First-principles data

theta-Al2O3, vacancy-mediated iron diffusion on the aluminum sublattice, path: the lowest for long-range travel along one line, charge -3 | DFT-r2SCAN (remark: a rival form or path lies close; the supercell may bias an open shell's anisotropy; not checked against measurements) | migration energy Em at ΔV/V0 = -1.5% (hydrostatic): 2.490 eV | migration energy Em at ΔV/V0 = +1.5% (hydrostatic): 2.582 eV | Em at -2% biaxial (001) in-plane strain: 2.527 eV | Em at +2% biaxial (001) in-plane strain: 2.522 eV | migration barrier Em, uniaxially stressed along [100] to -1% strain: 2.543 eV | migration barrier Em, uniaxially stressed along [100] to +1% strain: 2.540 eV
the reaction cyclo[CCCHCHCHCH]* → CCHCHCHCHC* on Mo/Si-terminated tetragonal MoSi2(110) | RPBE//rev-vdW-DF2 (remark: not checked against measurements) | reaction energy with each species adsorbed separately: 0.37 eV
AlN (space group P63mc), ordered alloy formed by replacing 1 out of every 8 N atoms with O, wurtzite-type Al8N7O, charge-neutral Cm cell, (10-10)[-12-10] shear with the remaining stresses relaxed to zero | HSE06 on r²SCAN geometries (remark: not checked against measurements; the cell distorts with no load, and only one orientation of that was followed; earlier instabilities weren't tested) | theoretical strength in shear τth (estimated at the strain of the r²SCAN stress peak): 17.3 GPa
ZnO (P63mc) at a doping level of 1.2×10²¹ cm⁻³ (2.78% substitution of Zn by Re), periodic neutral doping, host r2SCAN lattice, site symmetry 1, without spin-orbit coupling | TASK on r²SCAN geometries (remark: not checked against measurements; another form is close in energy, and other methods may prefer it) | mean energy of the majority-spin Re d level in the conduction band above the valence band edge: 3.26 eV | bottom of the Re d level in the majority-spin channel of the conduction band, relative to the valence band maximum: 3.22 eV | E_top − E_VBM of the majority-spin Re d resonance in the conduction band: 3.42 eV | majority-spin CB Re d level occupation: 0.0 % | share on Re of the majority-spin Re d level in the conduction band: 57 %
(CH3)3CNH2(ads) → CH3C(CH2)(CH3)NH2(ads) + H(ads) on Mo(110) at an O precoverage of 10.7 nm⁻², simulation cell of 1.12 nm² in the surface plane | rev-vdW-DF2 (remark: this method missed its lab check on clean surfaces' barriers; the layer has a lower arrangement that the search missed; the layer rearranges into a higher form than its reference, and a lower one may exist; any barrier to entering the layer is left out) | saddle-point energy with respect to the gaseous reactant: -0.41 eV
gas-phase dissociative ionization e⁻ + Ni(OH)(dmap) → Ni(OH)⁺ + dmap + 2 e⁻, dmap: 1-dimethylamino-2-propoxo | r²SCAN-D4//ωB97X-D3(BJ) (remark: not checked against measurements) | thermodynamic threshold (T = 0 K): 12.77 eV
a Si dangling bond (backed by two O and one Si) near the interface of SiO2 on Si(001) (model 2), 0.9 Å into the amorphous SiO2 from interface 1, total charge 0, reaction: Si-F → bare Si + F in a nearby bond | r²SCAN + transition-state theory with a kT/h prefactor (remark: one path at one site in one model; a route with other bond changes is lower; more than one step, with one saddle converged; not checked against measurements) | log10 of the forward rate per second at 125 °C: -26.6 | log10 of the forward rate per second at 400 °C: -10.2
amorphous ternary oxide containing gallium and zinc in a mole ratio of 5 to 1, Ga atom (bonded to 5 O at 1.83 to 2.14 Å), non-defective cell, melt-quench realization 7 | LAK on r²SCAN geometries (remark: such values missed their lab check; a learned potential made the glass) | ⁷¹Ga quadrupole coupling C_Q (eQV_zz/h): -17.5 MHz
α-cristobalite SiO2(101) with 4.9 single silanols per nm², band of the Si-O stretch of OH bonded to Hf and Si (one mode per cell) at the reacting site before the step O-Hf(NEtMe)(OH)2* + H2O → O-Hf(OH)3* + HNEtMe (earlier: Hf(NEtMe)4 binds at O-H and loses NEtMe as HNEtMe, then H2O replaces the grafted group's NEtMe with OH, releasing HNEtMe (twice)), 1.6 nm² cell | rev-vdW-DF2 (remark: such values missed their lab check in r2SCAN+rVV10) | wave number (harmonic): 829 cm⁻¹
Mo2C (space group Pbcn), vacancy-mediated migration of zirconium, Mo-site substitution plus Mo vacancy, a < c < b cell convention, element-rich limits at the elemental phases or spontaneous vacancy onset, ignoring other compounds | RPBE on r²SCAN geometries (remark: the same calculation in r2SCAN missed its lab check; diffusion in real samples may be far faster) | activation energy of diffusion with equilibrium vacancies, Mo-rich: 5.00 eV | activation energy of diffusion with equilibrium vacancies, C-rich: 4.73 eV
vdW heterojunction of 1L CdCl2 on 1L HfSe2 with antiparallel AbC-BaC stacking order, site order bottom to top, uppercase = anion, coherently strained layers | optB86b-vdW (remark: not checked against measurements) | electrostatic potential difference (vacuum above minus vacuum below): 28.5 mV | rigid-layer shear mode frequency: 12.6 cm⁻¹ | rigid-layer breathing mode frequency: 29.2 cm⁻¹
the aqueous cleavage of the Si-Si bond of SiH(SiH3)2-SiH3 (a cluster model of silicon) by HF2⁻, 6 further explicit waters, etchant at 1 mol/L, associative path | ωB97M-V/SMD//B3LYP-D4 (remark: this method missed its lab check; rough, as its top isn't a saddle) | ΔG‡(25 °C, largest rise from reactants or any earlier minimum): 123.8 kJ mol⁻¹ | log10 of the per-bond transition state theory rate in s⁻¹ at 25 °C in 1 M etchant: -8.9 | log_10 of the second-order transition-state theory rate constant per bond in M⁻¹ s⁻¹ (25 °C, dilute limit): -8.9
a-In–Ga–Zn–O with cation ratio In:Ga:Zn = 2:1:3, In atom (with a share of the trapped electrons; neighbours O at 2.20, 2.23, 2.26 and 2.45 Å; nearest metal Zn at 2.65 Å; 3.23 Å from the defect) at interstitial H (charge -1; as a hydroxyl; nearest metals Zn at 2.5 Å, Zn at 2.6 Å, In at 2.8 Å, Ga at 3.0 Å and In at 3.2 Å) | DFT-r2SCAN (remark: such values missed their lab check, which had only other elements; a learned potential made the glass; it may ionize in a larger cell; metals trap two of the electrons, and in HSE06 such forms are almost never as stable as charge +1; includes a lasting rearrangement of the glass) | ¹¹⁵In NQCC (C_Q): -297 MHz | EFG asymmetry parameter η: 0.43
cluster of 6 Mn atoms on the bare RuO2(110) surface, most stable three-dimensional or standing geometry | DFT-PBEsol (remark: the slab's magnetism may be an artefact) | r_min(Mn-Mn) within the cluster: 2.25 Å | closest contact with a surface O atom: 1.77 Å | qB(cluster): 3.93 e | Hirshfeld net spin population N↑ − N↓ of the cluster: 1.9 μB | adhesion energy of the cluster to the support, without cluster relaxation energy (positive = attractive): 15.89 eV
gas-phase dissociative ionization e⁻ + La(OH)(OEt)2 → La(OH)(OEt)⁺ + OEt + 2 e⁻ | B2GP-PLYP-D3(BJ)//ωB97X-D3(BJ) (remark: not checked against measurements; a structure keeps a stray imaginary mode) | thermodynamic threshold (T = 0 K): 9.48 eV
perovskite CaTiO3 with 1 Sr for Ca and 1 Zr for Ti in 8 formula units, one quasi-random cell, stress-free, space group P1, pseudocubic axes a ≤ b ≤ c, single domain at 0 K and fixed strain | DFT (LDA) (remark: the same calculation in r2SCAN+rVV10 missed its lab check; the perovskite cell's tilts and polarity may come from its cation order; the cell is polar, so this may be a frozen ferroelectric's response; r2SCAN+rVV10 overestimates undoped CaTiO3's permittivity) | average static dielectric constant: 192 | static dielectric constant along a: 235 | εb(0): 235 | static k value in the c direction: 106
ordered Mg0.25Zn0.75Se (space group P-43m), arsenic-on-magnesium substitution (As(Mg)), alloy with ordered site occupancies | DFT-HSE06 | nearest-neighbour As–Se distance, charge state +2: 2.48 Å | displacement of As from the lattice site in charge state +2: 0.01 Å | nearest-neighbour As–Se distance, charge state +1: 2.58 Å | displacement of As from the lattice site in charge state +1: 0.00 Å | nearest-neighbour As–Se distance, charge state 0: 2.59 Å | displacement of As from the lattice site in charge state 0: 0.65 Å
amorphous In-Ga oxide (In:Ga = 1:2), O atom (neighbours Ga at 2.09 Å (which has 5 O), In at 2.15 Å (5 O), In at 2.18 Å (6 O), In at 2.23 Å (6 O); 2.95 Å from the defect) at interstitial H (charge -1; as H on metal; nearest metals In at 1.9 Å, In at 2.0 Å, Ga at 3.2 Å, Ga at 3.2 Å and In at 3.5 Å) | r²SCAN ΔSCF (remark: not checked against measurements; a learned potential made the glass; usually not the lowest form at this charge; includes a lasting rearrangement of the glass; without the cell's charged background, about 0.2 eV higher per unit of positive charge) | O 1s BE shift vs. mean O BE of the defect-free film: 0.03 eV
4H-polytype SiC, (000-1) surface with bilayer steps, remaining dangling bonds terminated by H, reaction CH3Cl(g) → CH3* + Cl* (dissociative adsorption) at two neighbouring atoms of a step's edge (bare Si and bare Si), 2.62 nm² slab cell | HSE06-D3(BJ)//r²SCAN+rVV10 (remark: not checked against measurements; a structure isn't fully relaxed; its electronic state is in doubt) | product energy referenced to the separated reactants: -4.87 eV
amorphous ternary oxide containing gallium and zinc in a mole ratio of 1 to 5, Zn atom (bonded to 4 O at 1.93 to 2.08 Å), non-defective cell, melt-quench realization 7 | r²SCAN with semicore states (remark: such values missed their lab check; a learned potential made the glass) | QCC C_Q for Zn-67: 30.1 MHz
CuAu-I ordered In0.5Ga0.5As, tantalum-on-gallium substitution (Ta(Ga)), ordered alloy, ground-state structure in each charge state | DFT-r2SCAN (remark: not checked against measurements) | minimum eigenvalue of the elastic dipole tensor P(q = +2), electron chemical potential at the VBM (positive for a defect that expands the host): 0.9 eV | elastic dipole P_mid (intermediate eigenvalue, positive for outward expansion of the crystal), charge +2, EF = VBM: 6.7 eV | largest principal value of the elastic dipole tensor in charge state +2 with the Fermi level at the VBM (positive for lattice expansion): 6.7 eV
OsAl (space group Pm-3m), freestanding [100]-oriented nanowire, 0.59 nm in diameter,, wire stoichiometry Al3Os3, 6 atoms in the 1D unit cell | DFT-r2SCAN | bond deficit of the ideal cut normalised to the bulk bond count (r_cut = 3.12 Å): 43 % | fraction of atoms with CN < CN_bulk in the ideal bulk-truncated structure: 100 %
amorphous ternary oxide containing gallium and zinc in a mole ratio of 1 to 2, Ga atom (bonded to 4 O; 3.98 Å from the defect) at interstitial H (charge -1; as a hydroxyl; nearest metals Ga at 2.5 Å, Zn at 2.6 Å, Ga at 2.7 Å, Zn at 2.7 Å and Zn at 2.7 Å) | DFT-r2SCAN (remark: not checked against measurements; a learned potential made the glass; metals trap two of the electrons, and in HSE06 such forms are almost never as stable as charge +1; without the cell's charged background, about 0.2 eV higher per unit of positive charge; with the core hole its sign may differ) | Ga 1s XPS binding energy shift (initial-state approximation) referenced to the mean of all Ga sites in the defect-free film: -0.35 eV | initial-state chemical shift of the Ga 1s XPS binding energy from the same atom's defect-free value: -0.04 eV
a-InGaZnO4 terminated by OH at an areal density of 6.9 nm⁻², band of the Zn-O stretch of O bonded to Ga and Zn (mixed with the Ga-O stretch of O bonded to Ga and Zn; one mode per cell) at the reacting site after the step O-H* + O-ZnEt* → (O)2Zn* + C2H6 (earlier: ZnEt2 binds at O-H and loses Et as C2H6), lateral cell size 1.2 nm² | r²SCAN+rVV10 (remark: not checked against measurements; one small patch, and a learned potential made the glass; the product may have lower forms) | integrated IR absorption intensity per cell, polarised along the surface normal: 7.7 km/mol
NiSi2 (space group Fm-3m), Ti migration by the vacancy mechanism, on Ni's site, paired with a vacancy of Ni | optB86b-vdW on r²SCAN geometries (remark: not checked against measurements) | solute–vacancy binding enthalpy at 0 K (positive when the pair is bound): 0.75 eV
bixbyite In2O3 (space group Ia-3), Zn on In's site, C2-symmetric In site, neutral, 1 unpaired electron, 1e20 defects/cm³ | r²SCAN + T-matrix and Boltzmann transport (remark: this method missed its lab check; leaves out scattering by the defect's spin or reorientation; the change in the bonds probably reaches beyond the atoms calculated; sensitive to a small gap between the defect's levels) | average phonon-defect scattering rate at 0.5 THz due to force-constant changes only: 0.031 ns⁻¹ | average phonon-defect scattering rate at 1 THz due to force-constant changes only: 0.45 ns⁻¹ | average phonon-defect scattering rate at 1.5 THz due to force-constant changes only: 2.2 ns⁻¹ | average phonon-defect scattering rate at 2 THz due to force-constant changes only: 7.7 ns⁻¹ | average phonon-defect scattering rate at 3 THz due to force-constant changes only: 50 ns⁻¹ | average phonon-defect scattering rate at 4 THz due to force-constant changes only: 51 ns⁻¹
gaseous Fe(C2Me2)(CO)4, name: (2-butyne)tetracarbonyliron | binary-encounter-Bethe (BEB) theory on G0W0 levels//ωB97X-D3(BJ) (remark: not checked against measurements) | maximum total electron ionization cross section σ_max: 26.3 Å² | electron ionization (EI) cross-section peak energy: 89 eV
the reaction Si2Cl6* → SiCl2SiCl3* + Cl* on Si-terminated IrSi(011) (axes b < a < c) precovered with 7.6 Cl per nm², 1.57 nm² cell | harmonic transition-state theory on optB88-vdW//rev-vdW-DF2 (remark: the same calculation in rev-vdW-DF2 missed its lab check on clean surfaces' barriers; the layer rearranges into a higher form than its reference, and a lower one may exist; may be too fast, as any rise to the separated fragments isn't counted) | decadic logarithm of the forward rate coefficient in s⁻¹ at 200 °C: -16.2 | decadic logarithm of the forward rate coefficient in s⁻¹ at 300 °C: -11.4 | decadic logarithm of the forward rate coefficient in s⁻¹ at 400 °C: -8.0 | log10 of the reactive sticking coefficient at 300 °C, neglecting site blocking by the layer: -23.3
a single Al adatom on Ir(110) | r²SCAN+rVV10 (remark: this method missed its lab check on metal adatoms; the program warned about an electronic state; the slab's magnetism may be an artefact) | energy of adsorption from the free atom (negative for stable adsorption): -5.774 eV
amorphous ternary oxide containing indium and zinc in a mole ratio of 1 to 1, In atom (neighbours O at 2.09, 2.10, 2.15, 2.15 and 2.20 Å; nearest metal Zn at 2.99 Å; 2.35 Å from the defect) at an O vacancy (charge +2; the missing O was bonded to 4 In; nearest metals In at 2.2 Å, In at 2.3 Å, In at 2.4 Å, In at 2.8 Å and Zn at 3.2 Å) | DFT-r2SCAN (remark: such values missed their lab check, which had only other elements; a learned potential made the glass) | ¹¹⁵In NQCC (C_Q): 337 MHz | EFG asymmetry parameter η: 0.01
aqueous conversion of [Sr(C4H4O6)(OH)(H2O)5]⁻ (distorted pentagonal bipyramidal, singlet, ligand bound by 1 carboxyl O, protonated at alcohol O ×2) to [Sr(C4H4O6)(OH)(H2O)3]⁻ (capped trigonal prismatic, singlet, ligand bound by 2 alcohol OH and 1 carboxyl O, protonated at coordinated alcohol O ×2), balanced by liquid water; ligand, in any protonation state: L-tartrate | PBE0-D3(BJ)/SMD//B3LYP-D4 with no outer waters (remark: not checked against measurements) | standard Gibbs energy change at 25 °C: 0.3 kJ mol⁻¹
O_i defect in amorphous In-Ga-Zn oxide, cation ratio In:Ga:Zn = 3:2:1 | HISS (remark: a learned potential made the glass; not checked against measurements; it may sooner change its charge at some sites; a lower hop is often missed) | standard deviation over sites of the lowest single-hop barrier (charge -2, the spare oxide ion moves on): 0.23 eV